DFT results

formula  space group  case  theory  remark  result
quartz (silica)  P3₂21, no. 154  Sc substitutional on Si, charge state 0, total spin 1/2, approximate point group C1  r2SCAN on HSE06 geometries  HSE06, which gave the structure, may spread the hole too far  spin population summed over all O atoms 1.04 electrons; spin population summed over all Sc atoms -0.02 electrons; spin population summed over all Si atoms -0.01 electrons
monoclinic zirconia  P2₁/c, no. 14  O interstitial complexed with an O interstitial, charge state +1, total spin 1/2, approximate point group C1  DD-PBE0 on HSE06 geometries  -  spin population summed over all O atoms 1.02 electrons; spin population summed over all Zr atoms -0.03 electrons
zircon (ZrSiO₄)  -  vacant Si site, charge state -1, total spin 1/2, approximate point group C1  HSE06  the state is in doubt  spin population summed over all O atoms 1.00 electrons; spin population summed over all Si atoms 0.00 electrons; spin population summed over all Zr atoms 0.00 electrons
wurtzite ZnO  P63mc  vacancy of Zn, charge -1, spin 1/2, about Cs symmetry  DD-PBE0 on HSE06 geometries  -  spin population summed over all O atoms 0.98 electrons; spin population summed over all Zn atoms 0.02 electrons
Si (silicon)  -  O at an interstitial site complexed with a lattice vacancy, q = +1, S = 1/2, approximately C_2v symmetry  r2SCAN on HSE06 geometries  -  spin population summed over all O atoms 0.06 electrons; spin population summed over all Si atoms 0.94 electrons
cassiterite (tin dioxide)  -  vacant Sn site complexed with a vacant O site, charge state -1, total spin 1/2, approximate point group C1  r2SCAN on HSE06 geometries  -  spin population summed over all O atoms 1.02 electrons; spin population summed over all Sn atoms -0.02 electrons
rutile TiO2  P42/mnm  vacancy of O, charge +1, spin 1/2, about Cs symmetry  DD-PBE0 on HSE06 geometries  the defect's images may have set the spin's place; its structure isn't quite that of the measured centre  spin population summed over all O atoms 0.04 electrons; spin population summed over all Ti atoms 0.96 electrons